DFT results

Calculations on Ru(EtCp)(dmpd) adsorbed on Ru(10-15) precovered with 1.2 (EtCp) per nm² (1.69 nm² cell, dmpd: 2,4-dimethylpentadienyl) with optB88-vdW//rev-vdW-DF2 (remark: the same calculation in rev-vdW-DF2 missed its lab check on clean surfaces) yield an adsorption energy, with more negative values meaning stronger binding of -3.87 eV and a change in adsorption energy relative to the clean surface (positive = weaker binding) of 0.30 eV. With optB88-vdW//rev-vdW-DF2, we obtain for Cu(iPr-amd) adsorbed on Al-terminated θ-CuAl2(001) precovered with 5.5 C2H5 per nm² (1.83 nm² cell, iPr-amd: N,N'-diisopropylacetamidinate) (remark: the same calculation in rev-vdW-DF2 missed its lab check on clean surfaces; the surface itself rearranges; the layer rearranges into a higher form than its reference, and a lower one may exist; an adsorbed state may be short-lived) an adsorption energy, with more negative values meaning stronger binding of -2.47 eV and a change in adsorption energy relative to the clean surface (positive = weaker binding) of 1.96 eV. Calculations on CF4 adsorbed on fluorinated bixbyite In2O3(111), with 3.4 bridging F per nm² (coverage 0.56 per nm², intact) with RPBE-D3//r2SCAN+rVV10 (remark: not checked against measurements) yield an E_ad (negative values indicate attraction to the surface) of -0.15 eV. With rev-vdW-DF2//r2SCAN+rVV10, we obtain for adsorbed C₂H₆ on a bare β-Si₃N₄ (0001) surface (coverage 0.67 per nm², intact) (remark: not checked against measurements; the surface is metastable, as it has a lower form; at best metastable, as a reacted form is lower in r2SCAN+rVV10) an E_ad (negative values indicate attraction to the surface) of -0.46 eV. Calculations on acetic acid adsorbed on GaAs(110), with one OH on each top Ga and one H on each top As (coverage 0.74 per nm², intact) with rev-vdW-DF2//r2SCAN+rVV10 (remark: not checked against measurements; the surface is metastable, as it has a lower form) yield an E_ad (negative values indicate attraction to the surface) of -0.87 eV. Calculations on dicobalt hexacarbonyl tert-butylacetylene adsorbed on hydroxylated β-Ga2O3(010), with 5.8 terminal OH and 5.8 bridging OH per nm² (coverage 0.73 per nm², intact) with HSE06-D3//r2SCAN+rVV10 (remark: not checked against measurements) yield an E_ad (negative values indicate attraction to the surface) of -0.92 eV. With ωB97M-V//r2SCAN+rVV10, we obtain for OH on an isolated monolayer of MoSe₂ (coverage 0.66 per nm², intact) (remark: not checked against measurements; the program warned about an electronic state; at best metastable, as a reacted form is lower in r2SCAN+rVV10) an E_ad (negative values indicate attraction to the surface) of -0.35 eV. Calculations on CF₂ on a clean Ge(111) slab with a (2×2) adatom–rest-atom structure (coverage 0.60 per nm², intact) with RPBE-D3//r2SCAN+rVV10 (remark: the same calculation in r2SCAN+rVV10 missed its lab check; at best metastable, as a reacted form is lower in r2SCAN+rVV10; a bond of the surface opens) yield an E_ad (negative values indicate attraction to the surface) of -1.58 eV. With rev-vdW-DF2, we obtain for MoCl₄ on Mo(321) with 7.2 preadsorbed CH₃ per nm² (1.11 nm² cell) (remark: this method missed its lab check on clean surfaces; the layer rearranges into a higher form than its reference, and a lower one may exist; an adsorbed state may be short-lived; the search may have missed a lower arrangement of the layer) an adsorption energy, with more negative values meaning stronger binding of -3.15 eV. Calculations on H₂* on Co/Si-terminated CoSi(100) precovered with 17.9 H*/nm² (1.17 nm² cell) with r2SCAN+rVV10//rev-vdW-DF2 (remark: the same calculation in rev-vdW-DF2 missed its lab check on clean surfaces; the slab's lower magnetic state isn't used) yield an adsorption energy, with more negative values meaning stronger binding of -0.06 eV. With HSE06-D3//r2SCAN+rVV10, we obtain for aniline adsorbed on fluorinated MgO(111), with 13.1 bridging F per nm² (coverage 1.09 per nm², intact) (remark: not checked against measurements) an E_ad (negative values indicate attraction to the surface) of -0.67 eV. With r2SCAN+rVV10//rev-vdW-DF2, we obtain for SiH3CH3 adsorbed on Ru/Si-terminated CsCl-type RuSi(110) precovered with 3.1 PF3 per nm² (0.97 nm² cell) (remark: the same calculation in rev-vdW-DF2 missed its lab check on clean surfaces; it may split as it lands) an adsorption energy, with more negative values meaning stronger binding of -1.45 eV and a change in adsorption energy relative to the clean surface (positive = weaker binding) of 0.41 eV. With rev-vdW-DF2//r2SCAN+rVV10, we obtain for InMe3 adsorbed on Si(100)-(2×1), with one Br on each dimer atom (coverage 0.85 per nm², intact) (remark: not checked against measurements; at best metastable, as a reacted form is lower in r2SCAN+rVV10) an E_ad (negative values indicate attraction to the surface) of -0.40 eV. With RPBE//rev-vdW-DF2, we obtain for NbBr5 adsorbed on Si-terminated NbSi2(10-12) precovered with 3.3 N(CH3)2 per nm² (1.53 nm² cell) (remark: the same calculation in rev-vdW-DF2 missed its lab check on clean surfaces; the layer rearranges into a higher form than its reference, and a lower one may exist; it may split as it lands; the search may have missed a lower arrangement of the layer) an adsorption energy, with more negative values meaning stronger binding of 1.14 eV. With r2SCAN+rVV10//rev-vdW-DF2, we obtain for Ni(CO)4 adsorbed on Ni-terminated δ-Ni2Si(100) (axes b < a < c) precovered with 22.9 Ni per nm² (1.05 nm² cell) (remark: the same calculation in rev-vdW-DF2 missed its lab check on clean surfaces; may include the slab's own magnetism; it may split as it lands) an adsorption energy, with more negative values meaning stronger binding of -3.35 eV. Calculations on IrCl(CO)₃ on the Al/Ir-terminated (110) surface of IrAl at an initial C₂H₅ coverage of 3.9 nm⁻² (1.02 nm² cell) with RPBE//rev-vdW-DF2 (remark: the same calculation in rev-vdW-DF2 missed its lab check on clean surfaces) yield an adsorption energy, with more negative values meaning stronger binding of -0.24 eV. With r2SCAN+rVV10, we obtain for pyridine adsorbed on bare GaP(110) (coverage 0.80 per nm², intact) (remark: this method missed its lab check) an E_ad (negative values indicate attraction to the surface) of -1.45 eV. With RPBE-D3//r2SCAN+rVV10, we obtain for MeOH adsorbed on bare α-Al2O3(1-102) (coverage 0.82 per nm², intact) an E_ad (negative values indicate attraction to the surface) of -1.56 eV. Calculations on SiH₃N(CH₃)₂ on the Si-terminated (112) surface of tetragonal MoSi₂ bearing 2.4 (CH₃)₃CN species per nm² (1.65 nm² cell) with RPBE//rev-vdW-DF2 (remark: the same calculation in rev-vdW-DF2 missed its lab check on clean surfaces) yield an adsorption energy, with more negative values meaning stronger binding of 0.24 eV. Calculations on adsorbed RhCl(CO)₂ on Rh(211) with preadsorbed B at 10.3 atoms/nm² (1.07 nm² cell) with optB88-vdW//rev-vdW-DF2 (remark: the same calculation in rev-vdW-DF2 missed its lab check on clean surfaces; it may split as it lands) yield an adsorption energy, with more negative values meaning stronger binding of -3.99 eV. With RPBE//rev-vdW-DF2, we obtain for adsorbed SiH₃CH₃ on Si–Ti-terminated C54-TiSi₂(131) (lattice constants ordered a < b < c) (remark: the same calculation in rev-vdW-DF2 missed its lab check) an adsorption energy, with more negative values meaning stronger binding of -0.38 eV and a ΔE_form with CH₄, SiH₄ and H₂ gases as the energy reference of -0.06 eV. Calculations on H2 adsorbed on amorphous HfO2 with 6.7 F per nm² (coverage 0.84 per nm², intact) with ωB97M-V//r2SCAN+rVV10 (remark: not checked against measurements; one small patch, and a learned potential made the glass; the surface is metastable, as it has a lower form) yield an E_ad (negative values indicate attraction to the surface) of -0.20 eV. Calculations on Ni(Me-amd)2 adsorbed on Al/Ni-terminated NiAl(110) precovered with 12.2 Al per nm² (1.64 nm² cell, Me-amd: N,N'-dimethylacetamidinate) with optB88-vdW//rev-vdW-DF2 (remark: the same calculation in rev-vdW-DF2 missed its lab check on clean surfaces; the surface itself rearranges; an adsorbed state may be short-lived) yield an adsorption energy, with more negative values meaning stronger binding of -5.00 eV and a change in adsorption energy relative to the clean surface (positive = weaker binding) of -1.49 eV. With rev-vdW-DF2//r2SCAN+rVV10, we obtain for MeOH adsorbed on α-cristobalite SiO2(101) with 4.9 NH2 per nm² (coverage 0.61 per nm², intact) (remark: not checked against measurements; the surface is metastable, as it has a lower form) an E_ad (negative values indicate attraction to the surface) of -0.55 eV.